ordered W$_{0.375}$Mo$_{0.625}$ (C2, monoclinic) by DFT (LDA) → calculated VBM–CBM gap 0.0 eV